Relaxed structures from a DFT study of interstitial O near the interface of SiO2 on 4H-SiC(11-20)

They can include metastable forms and reference structures, such as a clean host or a free molecule. Learned potentials proposed many of the starting structures, and made any amorphous part.

A periodic cell (C80H4O58Si106), relaxed in r2SCAN:
248
Lattice="10.6618 0 0 0 10.0772 0 0.455 0.5969 26.1351" pbc="T T T"
C 8.128 2.099 0.501
Si 2.831 0.14 0.57
C 2.845 2.063 0.564
C 4.578 7.062 0.629
Si 6.37 7.608 0.635
C 6.448 9.504 0.581
Si 8.148 0.197 0.684
Si 6.354 2.709 0.746
Si 4.595 5.173 0.695
C 10.076 7.205 0.719
C 1.114 9.498 0.725
Si 1.042 2.619 0.755
C 0.956 4.515 0.764
C 6.36 4.58 0.793
Si 9.944 5.336 0.767
Si 1.2 7.653 0.865
Si 5.479 0.133 2.12
Si 9.044 2.714 2.119
C 3.707 9.599 2.125
Si 0.154 0.156 2.197
C 0.143 2.04 2.248
C 5.486 2.021 2.234
Si 3.721 2.653 2.162
C 3.707 4.535 2.217
C 7.298 7.089 2.193
Si 3.747 7.695 2.216
Si 9.073 7.756 2.211
C 9.045 9.643 2.198
C 9.05 4.605 2.252
Si 1.935 5.147 2.274
Si 7.271 5.206 2.287
C 2.009 7.018 2.351
Si 2.834 0.149 3.662
Si 8.166 0.18 3.729
C 2.817 2.041 3.715
C 8.159 2.073 3.704
C 4.64 7.072 3.738
Si 6.408 7.711 3.735
C 1.062 9.595 3.734
C 6.398 9.596 3.677
Si 1.036 2.666 3.781
Si 6.374 2.663 3.763
C 1.038 4.548 3.806
C 6.371 4.551 3.794
Si 4.599 5.175 3.761
Si 9.932 5.199 3.792
C 9.942 7.1 3.764
Si 1.062 7.706 3.804
Si 5.509 0.146 5.226
C 3.733 9.579 5.152
Si 0.176 0.158 5.288
C 0.152 2.049 5.319
C 5.485 2.04 5.295
Si 3.703 2.661 5.281
Si 9.039 2.683 5.281
C 3.7 4.547 5.3
C 9.039 4.569 5.322
Si 1.928 5.188 5.334
Si 7.26 5.188 5.32
C 1.94 7.087 5.339
C 7.284 7.081 5.281
Si 3.727 7.693 5.263
Si 9.053 7.721 5.297
C 9.071 9.613 5.266
C 6.461 9.589 6.739
Si 2.847 10.201 6.661
Si 8.196 0.167 6.8
C 2.812 2.021 6.823
C 8.146 2.061 6.829
Si 6.358 2.671 6.845
Si 4.586 5.159 6.846
C 4.617 7.048 6.796
Si 6.391 7.704 6.809
Si 1.037 2.672 6.866
C 1.034 4.567 6.874
C 6.366 4.556 6.858
Si 9.917 5.205 6.861
C 9.924 7.105 6.853
Si 1.044 7.724 6.867
C 1.057 9.613 6.854
C 3.908 9.461 7.997
Si 3.723 7.648 8.324
Si 5.589 10.21 8.258
Si 0.152 0.196 8.413
C 5.46 2.03 8.38
C 10.795 2.088 8.428
Si 3.645 2.599 8.436
Si 9.01 2.697 8.389
C 3.679 4.542 8.405
C 9.014 4.588 8.397
Si 1.908 5.206 8.419
Si 7.236 5.209 8.396
C 1.918 7.117 8.415
C 7.244 7.109 8.378
Si 9.023 7.743 8.386
C 9.029 9.633 8.382
O 3.366 0.287 8.925
C 8.101 2.082 9.935
Si 6.316 2.69 9.937
C 6.337 4.585 9.939
Si 4.559 5.21 9.944
Si 9.881 5.248 9.936
C 4.564 7.119 9.915
C 9.896 7.138 9.936
Si 6.343 7.74 9.913
C 6.311 9.63 9.909
Si 8.101 10.263 9.923
Si 0.944 2.772 10.008
C 0.985 4.639 9.968
Si 1.015 7.754 9.96
C 0.928 9.647 10.022
C 2.684 2.213 10.075
Si 2.569 0.355 10.296
C 5.399 2.105 11.497
Si 8.955 2.723 11.49
Si 3.63 2.768 11.532
C 3.675 4.63 11.513
C 8.999 4.611 11.474
Si 7.221 5.23 11.479
Si 1.897 5.251 11.509
C 1.895 7.14 11.494
C 7.242 7.127 11.455
Si 3.664 7.746 11.457
Si 9.012 7.76 11.476
C 8.937 9.645 11.492
Si 5.39 10.291 11.465
Si 10.688 10.289 11.543
C 10.715 2.115 11.562
C 3.621 9.638 11.586
C 4.614 7.086 12.934
C 2.696 2.075 13.003
C 8.037 2.081 13.025
C 6.343 4.604 13.043
Si 4.57 5.214 13.046
Si 9.914 5.263 12.993
C 9.917 7.146 13.024
Si 1.035 7.781 13.046
Si 6.348 7.776 12.969
C 6.253 9.666 13.01
Si 8.027 10.26 13.023
Si 6.288 2.72 13.062
Si 0.974 2.761 13.111
C 1.047 4.657 13.081
C 0.947 9.659 13.066
Si 2.719 10.271 13.12
Si 3.823 7.718 14.441
Si 3.534 2.639 14.516
Si 8.928 2.764 14.474
C 9.002 4.643 14.504
Si 7.256 5.335 14.517
C 7.228 7.193 14.513
C 8.94 9.591 14.505
C 5.321 2.075 14.599
C 10.672 2.069 14.629
C 3.696 4.544 14.632
Si 1.957 5.363 14.635
C 2.038 7.243 14.565
Si 8.984 7.734 14.55
C 3.675 9.557 14.584
Si 10.647 10.25 14.567
Si 5.41 10.255 14.622
H 8.439 9.955 15.41
H 2.861 2.139 15.731
O 4.733 7.282 15.765
O 5.456 2.741 15.907
O 0.923 5.084 15.858
O 6.413 5.052 15.889
Si 9.977 5.344 15.945
O 9.665 6.956 15.876
O 0.533 9.497 15.91
O 3.044 9.472 15.92
O 6.176 9.49 15.863
O 8.401 2.377 15.997
O 0.291 2.464 16.034
Si 4.966 4.332 16.024
Si 6.27 7.841 15.992
Si 1.744 8.422 16.012
Si 9.635 2.838 16.978
O 9.556 4.459 17.251
O 6.932 7.499 17.437
O 1.608 7.584 17.374
O 4.335 4.649 17.463
O 9.642 2.082 18.369
Si 7.165 8.132 18.923
Si 4.547 4.257 19.008
Si 1.727 7.771 18.97
O 8.613 8.877 18.971
O 3.318 7.988 19.204
O 5.854 9.066 19.152
O 4.032 2.765 19.261
O 6.117 4.313 19.365
O 0.647 8.915 19.375
O 3.655 10.391 19.61
Si 4.395 9.003 19.846
Si 9.297 2.098 19.943
O 3.724 5.257 19.945
O 1.392 6.456 19.861
Si 9.841 9.197 20.005
O 7.204 7.084 20.145
Si 3.298 1.725 20.226
O 1.714 2.021 20.231
O 7.743 2.421 20.19
O 9.693 0.646 20.481
Si 6.868 3.686 20.658
O 10.152 3.187 20.767
Si 2.447 5.682 20.829
Si 0.984 2.965 21.321
O 7.753 4.853 21.318
O 9.729 8.366 21.376
O 4.59 8.63 21.404
O 1.709 4.399 21.452
Si 7.182 6.335 21.579
O 3.729 1.757 21.781
O 5.792 3.259 21.761
O 3.014 6.602 22.039
O 5.658 6.331 22.136
Si 4.419 7.346 22.373
Si 5.005 2.187 22.654
O 8.11 6.98 22.735
O 1.031 2.256 22.788
Si 8.999 8.325 22.809
O 5.926 0.91 22.951
O 8.013 9.562 23.108
Si 7.212 0.648 23.894
O 8.099 2.01 23.905
O 4.45 7.864 23.896
O 10.15 8.249 23.95
O 4.541 2.857 24.034
O 10.066 3.753 24.032
Si 0.879 3.105 24.156
O 2.242 3.999 24.328
O 7.617 4.544 24.414
Si 8.667 3.285 24.727
Si 3.656 3.647 25.11
O 7.478 7.4 25.441
Si 3.988 8.332 25.355
Si 10.328 8.958 25.384
O 3.888 9.972 25.425
O 6.498 10.45 25.351
O 4.343 5.075 25.508
Si 7.793 5.776 25.484
O 0.995 9.931 25.499
O 9.18 10.099 25.497
O 0.778 2.43 25.629
H 6.04 2.864 25.717
O 9.402 5.63 25.665
O 2.502 7.72 25.684
H 1.939 5.509 26.03

A periodic cell (C80H4O58Si106), relaxed in r2SCAN:
248
Lattice="10.6618 0 0 0 10.0772 0 0.455 0.5969 26.1351" pbc="T T T"
C 8.105 2.118 0.51
Si 2.803 0.159 0.614
C 2.827 2.081 0.58
C 6.417 9.524 0.606
Si 8.118 0.215 0.698
Si 4.573 5.191 0.713
C 4.552 7.08 0.656
C 10.049 7.225 0.73
Si 6.342 7.629 0.654
C 1.084 9.516 0.743
Si 1.023 2.638 0.761
Si 6.332 2.729 0.761
C 0.935 4.534 0.769
C 6.339 4.601 0.805
Si 9.922 5.356 0.773
Si 1.174 7.672 0.879
Si 9.023 2.734 2.124
Si 0.126 0.175 2.209
Si 5.444 0.156 2.155
Si 3.702 2.672 2.18
C 3.687 4.555 2.234
C 7.267 7.115 2.215
Si 3.718 7.714 2.246
Si 9.045 7.776 2.223
C 3.674 9.618 2.189
C 9.01 9.663 2.214
C 5.465 2.044 2.252
C 0.123 2.059 2.253
C 9.029 4.625 2.257
Si 1.914 5.165 2.28
Si 7.249 5.23 2.298
C 1.982 7.035 2.363
Si 2.806 0.168 3.743
Si 8.111 0.201 3.737
C 2.805 2.059 3.735
C 8.136 2.094 3.708
C 1.032 9.609 3.746
C 6.339 9.627 3.723
Si 1.023 2.681 3.784
Si 6.354 2.689 3.778
C 1.023 4.563 3.809
C 6.352 4.58 3.804
Si 4.577 5.199 3.78
Si 9.917 5.216 3.794
C 4.606 7.1 3.775
C 9.916 7.117 3.772
Si 1.036 7.72 3.815
Si 6.371 7.743 3.758
Si 0.1 0.167 5.263
Si 5.465 0.186 5.305
C 0.141 2.057 5.309
C 5.48 2.077 5.328
Si 3.689 2.672 5.302
Si 9.04 2.702 5.271
C 3.69 4.567 5.32
C 9.024 4.588 5.317
Si 1.915 5.196 5.338
Si 7.252 5.234 5.316
C 1.916 7.095 5.347
C 7.248 7.122 5.298
Si 3.695 7.721 5.313
Si 9.018 7.736 5.301
C 3.681 9.61 5.31
C 9.009 9.624 5.252
Si 8.189 0.179 6.799
C 2.791 2.023 6.834
C 8.174 2.076 6.817
Si 6.421 2.756 6.828
C 6.38 4.623 6.846
C 4.584 7.104 6.849
C 9.889 7.096 6.848
Si 6.366 7.734 6.85
C 0.902 9.592 6.802
C 6.431 9.624 6.808
Si 2.642 10.203 6.781
Si 1.026 2.676 6.861
C 1.02 4.56 6.866
Si 4.586 5.197 6.858
Si 9.907 5.203 6.858
Si 0.995 7.707 6.861
O 4.292 0.33 8.375
Si 5.879 0.346 8.38
C 10.802 2.058 8.409
C 5.656 2.211 8.397
Si 3.753 2.587 8.379
Si 9.035 2.691 8.389
C 3.703 4.533 8.394
C 9.026 4.577 8.396
Si 1.912 5.165 8.408
Si 7.256 5.224 8.4
C 1.867 7.058 8.404
C 7.251 7.113 8.384
Si 3.639 7.649 8.38
Si 9.02 7.731 8.392
C 3.251 9.461 8.379
C 9.007 9.624 8.385
Si 10.766 10.242 8.395
C 2.785 2.019 9.911
Si 4.591 5.194 9.93
Si 9.913 5.202 9.935
C 4.589 7.1 9.902
C 9.897 7.094 9.936
Si 0.998 7.709 9.949
Si 6.372 7.734 9.916
C 6.423 9.625 9.948
C 8.168 2.074 9.952
Si 1.022 2.678 9.961
Si 6.416 2.755 9.971
C 1.026 4.561 9.957
C 6.385 4.622 9.962
C 0.897 9.599 9.989
Si 2.636 10.201 9.98
Si 8.182 10.252 9.969
Si 3.673 2.668 11.434
Si 3.698 7.709 11.433
C 3.67 9.599 11.444
Si 5.442 10.269 11.443
C 5.462 2.083 11.475
C 10.785 2.077 11.539
Si 9.026 2.699 11.493
C 3.698 4.555 11.466
C 9.039 4.586 11.479
Si 1.93 5.202 11.488
Si 7.265 5.232 11.492
C 1.921 7.099 11.47
C 7.274 7.121 11.461
Si 9.043 7.736 11.485
C 9.001 9.62 11.513
Si 10.749 10.255 11.53
C 2.747 2.033 12.928
C 4.642 7.036 12.909
C 8.087 2.052 13.016
C 6.38 4.577 13.037
Si 4.596 5.157 13.015
Si 9.955 5.233 12.993
C 9.952 7.115 13.026
Si 1.072 7.742 13.03
Si 6.374 7.749 12.968
C 1.002 9.619 13.041
C 6.284 9.64 12.997
Si 2.769 10.231 13.002
Si 8.066 10.232 13.022
Si 1.029 2.723 13.084
Si 6.334 2.693 13.051
C 1.086 4.621 13.068
Si 3.853 7.679 14.412
Si 3.572 2.595 14.455
Si 8.976 2.734 14.465
C 9.036 4.614 14.5
Si 7.285 5.305 14.516
C 2.072 7.205 14.549
C 7.256 7.166 14.514
C 3.719 9.521 14.495
C 8.981 9.563 14.498
Si 10.696 10.218 14.543
C 5.358 2.042 14.58
C 10.724 2.038 14.61
C 3.725 4.499 14.604
Si 1.993 5.326 14.618
Si 9.016 7.706 14.551
Si 5.44 10.225 14.596
H 8.498 9.934 15.41
H 2.872 2.083 15.648
O 4.753 7.262 15.75
O 0.959 5.057 15.845
O 3.045 9.485 15.815
O 6.194 9.468 15.85
O 5.476 2.699 15.893
O 6.434 5.014 15.882
Si 10.014 5.315 15.938
O 9.695 6.925 15.877
O 0.548 9.459 15.897
O 8.449 2.341 15.985
O 0.339 2.431 16.02
Si 4.987 4.289 16.006
Si 6.29 7.82 15.987
Si 1.778 8.404 15.977
Si 9.682 2.805 16.966
O 9.6 4.425 17.243
O 4.348 4.619 17.441
O 6.936 7.483 17.441
O 1.661 7.595 17.36
O 9.675 2.057 18.362
Si 7.164 8.122 18.927
Si 4.552 4.269 18.997
Si 1.734 7.782 18.96
O 8.61 8.87 18.977
O 3.315 8.016 19.226
O 5.858 9.06 19.153
O 4.009 2.794 19.282
O 6.12 4.314 19.361
O 0.636 8.912 19.361
O 3.693 10.415 19.626
O 1.398 6.463 19.846
Si 9.31 2.101 19.932
O 3.744 5.299 19.917
Si 4.407 9.015 19.861
Si 9.838 9.199 20.006
Si 3.297 1.737 20.243
O 1.708 1.998 20.244
O 7.757 2.436 20.17
O 7.194 7.081 20.156
O 9.69 0.649 20.483
Si 6.873 3.688 20.653
O 10.161 3.198 20.752
Si 2.462 5.695 20.81
Si 0.989 2.972 21.315
O 7.744 4.857 21.331
O 1.738 4.397 21.422
O 9.724 8.379 21.385
O 4.603 8.64 21.42
Si 7.176 6.34 21.595
O 3.714 1.778 21.801
O 5.798 3.248 21.753
O 3.017 6.609 22.032
O 5.656 6.342 22.167
Si 4.414 7.359 22.389
Si 4.998 2.203 22.666
O 8.108 6.99 22.744
O 1.016 2.283 22.791
Si 8.988 8.342 22.816
O 5.904 0.919 22.974
O 7.995 9.573 23.122
Si 7.195 0.659 23.912
O 8.079 2.024 23.917
O 4.422 7.887 23.912
O 4.538 2.892 24.04
O 10.046 3.769 24.042
O 10.136 8.272 23.961
Si 0.862 3.125 24.161
O 2.227 4.015 24.337
O 7.594 4.56 24.426
Si 8.646 3.302 24.736
Si 3.642 3.664 25.12
Si 3.966 8.35 25.378
Si 10.305 8.978 25.397
O 6.476 10.472 25.371
O 4.32 5.094 25.527
Si 7.77 5.796 25.494
O 7.45 7.42 25.459
O 0.972 9.953 25.515
O 3.876 9.989 25.477
O 9.152 10.114 25.514
O 0.761 2.448 25.634
H 6.015 2.883 25.735
O 9.38 5.653 25.67
O 2.476 7.742 25.698
H 1.918 5.528 26.035

A periodic cell (C80H4O58Si106), relaxed in r2SCAN:
248
Lattice="10.6618 0 0 0 10.0772 0 0.455 0.5969 26.1351" pbc="T T T"
C 8.124 2.102 0.503
Si 2.827 0.143 0.586
C 2.842 2.065 0.568
C 4.576 7.064 0.63
Si 6.368 7.611 0.636
C 6.443 9.507 0.586
Si 8.144 0.199 0.688
Si 6.351 2.712 0.748
Si 4.592 5.174 0.694
C 10.074 7.208 0.719
C 1.11 9.5 0.733
Si 1.04 2.621 0.756
C 0.954 4.517 0.763
C 6.358 4.583 0.794
Si 9.942 5.339 0.766
Si 1.198 7.656 0.867
Si 5.475 0.135 2.127
Si 9.042 2.717 2.12
C 3.703 9.601 2.147
Si 0.152 0.159 2.204
C 0.14 2.043 2.249
C 5.483 2.023 2.236
Si 3.718 2.654 2.165
C 3.705 4.537 2.216
C 7.296 7.092 2.194
Si 3.745 7.697 2.217
Si 9.072 7.758 2.212
C 9.041 9.646 2.203
C 9.049 4.607 2.252
Si 1.933 5.15 2.272
Si 7.27 5.209 2.287
C 2.008 7.021 2.351
Si 2.832 0.148 3.691
Si 8.16 0.182 3.733
C 2.814 2.039 3.718
C 8.155 2.076 3.705
C 4.638 7.077 3.736
Si 6.407 7.713 3.736
C 1.06 9.598 3.744
C 6.391 9.599 3.684
Si 1.034 2.668 3.781
Si 6.371 2.666 3.764
C 1.038 4.551 3.804
C 6.37 4.555 3.794
Si 4.598 5.178 3.759
Si 9.932 5.202 3.79
C 9.944 7.103 3.763
Si 1.063 7.708 3.805
Si 5.504 0.15 5.238
C 3.727 9.589 5.211
Si 0.167 0.163 5.293
C 5.482 2.042 5.297
C 0.149 2.054 5.317
Si 3.699 2.66 5.275
Si 9.037 2.686 5.28
C 3.698 4.54 5.291
C 9.041 4.572 5.319
Si 1.929 5.192 5.33
Si 7.264 5.189 5.318
C 1.943 7.091 5.337
C 7.29 7.084 5.278
Si 3.73 7.693 5.268
Si 9.056 7.724 5.296
C 9.064 9.616 5.268
Si 2.815 0.157 6.721
C 6.449 9.595 6.747
Si 8.189 0.165 6.805
C 2.801 2.047 6.828
C 8.147 2.058 6.828
Si 6.365 2.667 6.843
Si 4.603 5.145 6.823
C 4.642 7.003 6.758
Si 6.395 7.701 6.804
Si 1.026 2.689 6.862
C 6.379 4.546 6.855
C 1.034 4.578 6.87
Si 9.919 5.212 6.859
C 9.928 7.111 6.85
Si 1.047 7.731 6.865
C 1.037 9.622 6.862
C 3.905 9.467 7.995
Si 3.763 7.63 8.264
Si 5.575 10.226 8.268
Si 10.795 0.2 8.419
C 5.459 2.041 8.386
C 10.791 2.091 8.417
Si 3.671 2.653 8.394
Si 9.01 2.701 8.387
C 3.692 4.558 8.392
C 9.021 4.59 8.394
Si 1.917 5.221 8.409
Si 7.243 5.21 8.394
C 1.94 7.131 8.4
C 7.25 7.109 8.374
Si 9.027 7.743 8.386
C 9.018 9.632 8.386
O 3.492 9.566 9.329
C 8.107 2.083 9.933
Si 6.326 2.694 9.942
C 6.348 4.585 9.937
Si 4.575 5.221 9.937
Si 9.899 5.244 9.932
C 4.575 7.12 9.895
C 9.914 7.137 9.93
Si 6.347 7.744 9.909
C 6.305 9.634 9.914
Si 8.095 10.263 9.931
C 2.74 2.123 9.974
Si 0.973 2.747 9.979
C 1.011 4.623 9.957
Si 1.032 7.771 9.95
C 0.907 9.671 10.028
Si 2.58 0.314 10.319
C 5.414 2.102 11.497
C 10.737 2.122 11.548
Si 3.644 2.738 11.494
Si 8.969 2.726 11.483
C 3.678 4.611 11.489
C 9.011 4.614 11.468
Si 7.231 5.234 11.474
Si 1.909 5.256 11.499
C 1.905 7.149 11.485
C 7.25 7.131 11.45
Si 3.673 7.772 11.45
Si 9.021 7.763 11.473
C 8.935 9.649 11.498
Si 5.381 10.287 11.491
Si 10.685 10.297 11.55
C 3.61 9.664 11.704
C 4.616 7.084 12.926
C 2.699 2.085 12.98
C 8.051 2.082 13.019
C 6.351 4.605 13.035
Si 4.575 5.21 13.033
Si 9.923 5.269 12.988
C 9.924 7.151 13.021
Si 1.041 7.788 13.043
Si 6.352 7.775 12.969
C 6.259 9.666 13.026
Si 8.031 10.259 13.032
Si 6.3 2.722 13.061
Si 0.982 2.771 13.104
C 1.055 4.666 13.071
C 0.939 9.665 13.075
Si 2.707 10.283 13.183
Si 3.826 7.723 14.439
Si 3.542 2.647 14.493
Si 8.938 2.768 14.47
C 9.011 4.646 14.497
Si 7.263 5.335 14.511
C 7.236 7.191 14.511
Si 8.99 7.736 14.548
C 8.943 9.593 14.517
C 5.328 2.076 14.595
C 10.681 2.072 14.625
C 3.703 4.547 14.622
Si 1.965 5.368 14.626
C 2.042 7.246 14.565
C 3.665 9.566 14.641
Si 5.409 10.254 14.636
Si 10.648 10.251 14.573
H 8.435 9.951 15.42
H 2.853 2.133 15.694
O 0.93 5.082 15.848
O 4.745 7.27 15.754
O 5.445 2.738 15.907
O 6.422 5.042 15.882
Si 9.986 5.347 15.939
O 9.675 6.958 15.872
O 0.559 9.507 15.909
O 6.182 9.486 15.873
O 8.408 2.382 15.992
O 0.298 2.469 16.032
Si 4.969 4.334 16.017
Si 6.277 7.836 15.99
Si 1.75 8.411 16.028
O 3.076 9.43 15.989
Si 9.641 2.843 16.975
O 9.564 4.464 17.247
O 6.937 7.486 17.435
O 1.581 7.563 17.381
O 4.337 4.654 17.456
O 9.644 2.088 18.366
Si 7.163 8.124 18.92
Si 4.542 4.269 19.004
Si 1.714 7.769 18.974
O 8.607 8.877 18.971
O 5.849 9.052 19.146
O 3.303 8.001 19.198
O 4.011 2.785 19.266
O 6.112 4.315 19.365
O 0.638 8.919 19.375
O 3.673 10.403 19.603
Si 4.39 9.004 19.839
Si 9.296 2.104 19.94
O 3.727 5.282 19.935
O 1.385 6.461 19.877
Si 9.833 9.201 20.005
O 7.205 7.081 20.147
Si 3.295 1.727 20.226
O 1.707 2.003 20.235
O 7.742 2.427 20.185
O 9.685 0.651 20.479
Si 6.864 3.688 20.656
O 10.154 3.19 20.766
Si 2.449 5.684 20.831
Si 0.985 2.959 21.32
O 7.747 4.852 21.323
O 1.724 4.388 21.442
O 9.723 8.372 21.377
O 4.581 8.629 21.398
Si 7.182 6.337 21.583
O 3.724 1.758 21.781
O 5.788 3.257 21.759
O 3.015 6.596 22.048
O 5.659 6.338 22.143
Si 4.416 7.35 22.374
Si 5.001 2.187 22.654
O 8.113 6.979 22.738
O 1.028 2.257 22.79
Si 8.997 8.328 22.811
O 5.92 0.91 22.954
O 8.007 9.561 23.114
Si 7.207 0.649 23.896
O 8.095 2.011 23.907
O 4.446 7.878 23.895
O 4.538 2.857 24.035
O 10.063 3.754 24.034
O 10.15 8.255 23.951
Si 0.876 3.106 24.157
O 2.239 4 24.33
O 7.613 4.545 24.415
Si 8.664 3.286 24.727
Si 3.654 3.647 25.11
O 7.475 7.402 25.442
Si 3.987 8.337 25.358
Si 10.326 8.962 25.387
O 3.889 9.977 25.443
O 6.495 10.455 25.355
O 4.34 5.075 25.509
Si 7.791 5.778 25.484
O 0.993 9.936 25.506
O 9.177 10.101 25.502
O 0.775 2.432 25.63
H 6.036 2.867 25.719
O 9.4 5.633 25.664
O 2.499 7.725 25.685
H 1.936 5.511 26.028

A periodic cell (C80H4O58Si106, charge -1, net moment 1 μB), relaxed in r2SCAN:
248
Lattice="10.6618 0 0 0 10.0772 0 0.455 0.5969 26.1351" pbc="T T T"
C 8.127 2.103 0.501
Si 2.831 0.142 0.576
C 2.844 2.066 0.564
C 4.578 7.064 0.63
Si 6.37 7.611 0.64
C 6.447 9.507 0.584
Si 8.147 0.199 0.688
Si 4.594 5.175 0.7
C 10.075 7.208 0.718
C 1.112 9.501 0.724
Si 1.041 2.622 0.758
Si 6.353 2.712 0.751
C 0.956 4.517 0.764
C 6.36 4.583 0.795
Si 9.944 5.339 0.772
Si 1.2 7.656 0.868
Si 5.478 0.136 2.126
Si 9.043 2.717 2.125
C 3.706 9.602 2.127
Si 0.153 0.157 2.199
C 0.141 2.042 2.246
C 5.485 2.024 2.234
Si 3.719 2.655 2.168
C 3.707 4.538 2.217
C 7.297 7.092 2.194
Si 3.746 7.698 2.222
Si 9.073 7.758 2.216
C 9.044 9.645 2.196
C 9.05 4.608 2.252
Si 1.934 5.15 2.278
Si 7.271 5.209 2.293
C 2.008 7.021 2.35
Si 2.832 0.151 3.672
Si 8.165 0.181 3.734
C 2.816 2.044 3.714
C 8.157 2.075 3.703
C 4.64 7.075 3.739
Si 6.407 7.715 3.742
C 1.06 9.597 3.729
C 6.396 9.6 3.677
Si 1.035 2.668 3.785
Si 6.373 2.665 3.768
C 1.038 4.55 3.805
C 6.371 4.554 3.795
Si 4.598 5.179 3.768
Si 9.932 5.202 3.797
C 9.942 7.103 3.763
Si 1.062 7.708 3.809
Si 5.504 0.147 5.234
C 3.731 9.583 5.159
Si 0.177 0.16 5.291
C 5.483 2.042 5.295
C 0.151 2.051 5.315
Si 3.701 2.665 5.288
Si 9.039 2.685 5.286
C 3.701 4.552 5.3
C 9.039 4.571 5.32
Si 1.928 5.191 5.338
Si 7.261 5.191 5.326
C 1.94 7.089 5.337
C 7.283 7.084 5.281
Si 3.726 7.699 5.272
Si 9.053 7.724 5.303
C 9.068 9.616 5.265
C 6.451 9.593 6.74
Si 2.843 10.206 6.676
Si 8.187 0.169 6.807
C 2.812 2.025 6.82
C 8.144 2.063 6.826
C 4.615 7.059 6.798
Si 6.388 7.709 6.815
C 1.058 9.614 6.839
Si 1.036 2.67 6.871
Si 6.357 2.674 6.851
C 1.035 4.566 6.871
C 6.367 4.56 6.856
Si 4.586 5.168 6.853
Si 9.92 5.207 6.866
C 9.925 7.106 6.85
Si 1.044 7.729 6.874
C 3.891 9.479 8.028
Si 3.718 7.66 8.337
Si 5.585 10.214 8.271
C 5.464 2.033 8.38
C 10.797 2.078 8.422
Si 3.645 2.594 8.442
Si 9.016 2.693 8.391
C 3.686 4.542 8.397
C 9.016 4.586 8.394
Si 1.915 5.206 8.418
Si 7.239 5.211 8.398
C 1.924 7.108 8.406
C 7.247 7.11 8.376
Si 9.028 7.748 8.389
C 9.022 9.634 8.373
Si 0.152 10.251 8.408
O 3.348 0.322 8.948
C 8.107 2.081 9.934
Si 6.322 2.687 9.939
C 6.342 4.583 9.937
Si 4.563 5.21 9.939
Si 9.883 5.248 9.936
C 4.57 7.111 9.908
C 9.894 7.13 9.934
Si 6.344 7.744 9.916
Si 1.012 7.755 9.941
C 6.325 9.63 9.905
Si 8.112 10.262 9.923
Si 0.953 2.772 10.004
C 0.986 4.64 9.962
C 0.921 9.62 9.983
C 2.692 2.238 10.063
Si 2.531 0.374 10.353
Si 3.681 7.748 11.448
C 5.406 2.097 11.494
Si 8.964 2.719 11.488
Si 3.634 2.767 11.523
C 3.683 4.63 11.51
C 9.002 4.607 11.472
Si 7.226 5.232 11.476
Si 1.904 5.254 11.503
C 1.901 7.139 11.484
C 7.248 7.128 11.452
Si 9.019 7.767 11.471
C 8.963 9.651 11.487
Si 5.399 10.272 11.461
Si 10.753 10.294 11.528
C 10.722 2.119 11.556
C 3.656 9.614 11.572
C 4.62 7.078 12.934
C 2.705 2.078 12.999
C 8.045 2.078 13.022
C 6.349 4.601 13.041
Si 4.576 5.213 13.043
Si 9.921 5.261 12.986
C 9.921 7.141 13.019
Si 1.04 7.779 13.038
Si 6.349 7.781 12.959
C 6.272 9.668 13.011
Si 8.045 10.257 13.013
Si 6.294 2.714 13.054
Si 0.984 2.756 13.102
C 1.053 4.655 13.077
C 0.95 9.642 13.08
Si 2.713 10.271 13.065
Si 3.826 7.723 14.429
Si 3.539 2.633 14.51
Si 8.938 2.759 14.467
C 9.009 4.64 14.5
Si 7.262 5.334 14.51
C 7.234 7.192 14.508
Si 8.991 7.734 14.54
C 8.948 9.589 14.504
C 5.326 2.074 14.595
C 10.68 2.062 14.625
C 3.702 4.54 14.631
Si 1.965 5.362 14.627
C 2.044 7.24 14.562
C 3.678 9.562 14.558
Si 10.657 10.239 14.565
Si 5.414 10.253 14.607
H 8.441 9.952 15.405
H 2.872 2.139 15.731
O 4.736 7.286 15.762
O 5.472 2.742 15.904
O 0.93 5.085 15.856
O 6.42 5.056 15.888
Si 9.984 5.345 15.934
O 9.669 6.955 15.873
O 0.534 9.501 15.927
O 3.046 9.479 15.905
O 6.176 9.492 15.862
O 8.409 2.378 15.996
O 0.301 2.465 16.034
Si 4.973 4.33 16.01
Si 6.272 7.844 15.977
Si 1.751 8.429 15.995
Si 9.644 2.843 16.967
O 9.566 4.463 17.249
O 6.929 7.505 17.433
O 1.623 7.59 17.367
O 4.346 4.646 17.458
O 9.645 2.092 18.366
Si 7.167 8.136 18.912
Si 4.557 4.258 18.997
Si 1.734 7.774 18.957
O 8.616 8.882 18.973
O 3.324 7.988 19.213
O 5.86 9.074 19.16
O 4.05 2.764 19.263
O 6.124 4.318 19.369
O 0.653 8.916 19.375
O 3.653 10.393 19.617
Si 4.4 9.007 19.847
Si 9.303 2.105 19.936
O 3.729 5.252 19.941
O 1.398 6.459 19.852
Si 9.847 9.202 20
O 7.206 7.088 20.139
Si 3.305 1.731 20.226
O 1.723 2.033 20.23
O 7.75 2.425 20.197
O 9.702 0.653 20.475
Si 6.874 3.691 20.66
O 10.157 3.193 20.765
Si 2.453 5.688 20.819
Si 0.989 2.974 21.319
O 7.757 4.86 21.32
O 9.734 8.376 21.375
O 4.595 8.638 21.408
O 1.711 4.41 21.451
Si 7.185 6.344 21.573
O 3.734 1.765 21.781
O 5.799 3.266 21.765
O 3.02 6.607 22.031
O 5.662 6.338 22.134
Si 4.421 7.353 22.373
Si 5.009 2.194 22.657
O 8.112 6.99 22.728
O 1.035 2.265 22.786
Si 9.002 8.335 22.807
O 5.928 0.917 22.952
O 8.014 9.571 23.104
Si 7.215 0.654 23.897
O 8.101 2.017 23.905
O 4.448 7.867 23.896
O 10.15 8.255 23.949
O 4.541 2.864 24.034
O 10.066 3.756 24.03
Si 0.881 3.112 24.156
O 2.244 4.005 24.325
O 7.619 4.55 24.414
Si 8.668 3.29 24.733
Si 3.656 3.65 25.115
O 6.499 10.453 25.349
O 7.477 7.403 25.441
Si 3.988 8.335 25.36
Si 10.326 8.961 25.388
O 3.887 9.975 25.426
O 4.344 5.078 25.509
Si 7.793 5.779 25.49
O 0.993 9.936 25.496
O 9.176 10.102 25.496
O 0.779 2.435 25.626
H 6.042 2.871 25.718
O 9.403 5.632 25.666
O 2.5 7.724 25.682
H 1.938 5.513 26.03
